Computed values

Crystal & Symmetry & System & Method & Remark & Harmonic mean of the directional hole effective masses [mₑ] \\
\hline
orthorhombic Cu1 In1 Pb1 S3 & Cmcm, no. 63 & - & DFT-PBEsol & - & 1.322 \\
Au2TiF6 & P-31m & - & PBEsol+U & doubtful & 2.463 \\
tetragonal Ba4 Bi1 O1 P1 & I4mm, no. 107 & - & DFT-PBEsol & - & 0.222 \\
Pb2MgZn3S6 & Pm & on the lattice of Cd2MgZn3S6 & GLLB-SC & - & 0.633 \\
SrAuSeF & P4/nmm & - & DFT-r2SCAN & - & 0.570 \\
monoclinic Fe1 P4 Ru1 & P2/m, no. 10 & +2% biaxial strain parallel to (001), zero out-of-plane strain & rMS-RPBEl & doubtful & 0.714 \\
hexagonal Hf2 N2 Se1 & P6₃/mmc, no. 194 & - & DFT-r2SCAN & - & 0.415 \\
monoclinic Br1 C3 Cl3 N2 S3 & P2₁/m, no. 11 & - & DFT (LDA) & doubtful & 3.724 \\
Bi2Sb2Se3Te3 & P2/m & - & HSE06+D3(BJ) & doubtful: the gap is so narrow that the bands may be inverted & 0.106 \\
monoclinic Bi2 Mg1 O4 & C2/m, no. 12 & - & DFT (LDA) & doubtful & 0.922 \\
triclinic Hf1 Pd1 S6 Zr1 & P1, no. 1 & +2% biaxial strain parallel to (010), zero out-of-plane strain & DFT-r2SCAN & - & 0.875 \\
monoclinic O4 Pb1 Sr2 & P2₁/c, no. 14 & - & DFT-PBEsol & doubtful: two programs disagree under PBEsol & 4.535 \\